{"formula": "Cs3RbBr4", "sg": "Im-3m", "xc": "PBEsol", "volume [Å³/atom]": 37.4}
{"formula": "C14H10N4O4", "sg": "P-1", "xc": "HSE06+D3", "theoretical smallest direct gap [eV]": 4.285}
{"formula": "rutile-type SiO₂", "xc": "non-SCC DFTB (tight binding)", "energy relative to the P1 structure [meV/atom]": 137.5}
{"formula": "monoclinic ordered Hf₁.₅Zr₀.₅C", "sg": "C2/m", "xc": "r2SCAN", "density of states within about 0.4 eV of the Fermi level [states/eV per atom]": 0.532, "energy relative to the R-3m order [meV/atom]": 0.195}
{"formula": "trigonal ordered PbHgS₀.₅Te₁.₅", "sg": "P3m1", "xc": "HSE06", "volume [Å³/atom]": 37.6}
{"formula": "cubic SiCl₄", "sg": "I4̄3m", "xc": "vdW-DF2", "volume [Å³/atom]": 33.0}
{"formula": "orthorhombic C₈O₄Te₂", "sg": "Pnnm", "xc": "HSE06+D3", "theoretical band gap [eV]": 1.63}
{"formula": "cubic Mg₂GeSe₄", "sg": "Fd3̄m", "case": "+1.5% biaxial strain in the (001) plane", "xc": "PET-OMat-S (machine-learned potential)", "volume [Å³/atom]": 24.1}
{"formula": "trigonal YZn₂O₆", "sg": "P3̄1m", "xc": "PBEsol", "remark": "doubtful: two programs disagree under PBEsol", "reflectance at 589 nm [%]": 59.39, "refractive index at 589 nm": 1.277, "refractive index at 193 nm": 1.829}
{"formula": "MnFe4Co4Ni", "sg": "P4mm", "case": "+3% uniaxial strain along [110]", "xc": "MEAM (force field)", "energy relative to the unstrained cell [meV/atom]": 2.656, "uniaxial stress, positive in tension [GPa]": 2.472}
{"formula": "monoclinic Cu₃SbTe₄", "sg": "C2/m", "xc": "PBEsol", "density of states within about 0.2 eV of the Fermi level [states/eV per atom]": 0.408}
{"formula": "rhombohedral RhRu₆", "sg": "R3̄m", "xc": "PBEsol", "volume [Å³/atom]": 13.4}
{"formula": "In2Ga2P3Sb", "sg": "Cm", "xc": "PBEsol", "volume [Å³/atom]": 24.8}
{"formula": "tetragonal AgGaTe₂", "sg": "P4̄m2", "xc": "optB86b-vdW", "theoretical band gap [eV]": 0.00, "experiment": "AgGaTe2 (chalcopyrite, I-42d): band gap = 1.32 eV (298 K, direct)"}
{"formula": "orthorhombic Ba₂SnSTe₂Se", "sg": "Immm", "xc": "PET-MAD-S 1.6 (machine-learned potential)", "shear modulus (Hill average) [GPa]": 13.86, "Young's modulus (Hill average) [GPa]": 36.89, "Poisson's ratio (Hill average)": 0.331, "longitudinal speed of sound in a polycrystal [km/s]": 3.219, "transverse speed of sound in a polycrystal [km/s]": 1.617, "elastic Debye temperature [K]": 166.7}
{"formula": "tetragonal LuLi₄", "sg": "I4/m", "xc": "PBEsol", "formation energy [eV/atom]": 0.12}